First-principles data

crystal & case & method & remark & effective coordination number in cation layer 1 (counted from the polarization's positive face) & effective coordination number in cation layer 2 (counted from the polarization's positive face) & effective coordination number in cation layer 3 (counted from the polarization's positive face) & effective coordination number in cation layer 4 (counted from the polarization's positive face) & effective coordination number in cation layer 5 (counted from the polarization's positive face) & effective coordination number in cation layer 6 (counted from the polarization's positive face) \\
\hline
unsupported w-GaN(0001) film (P6_3mc, 6 cation layers) & 2×2 cell, with 4 × (Cl⁻ added on the positive face and H⁺ added on the negative face) per 35 Å² cell & r²SCAN+rVV10 & not checked against measurements; the relaxation didn't fully converge & 3.8 & 4.0 & 4.0 & 4.0 & 4.0 & 4.0 \\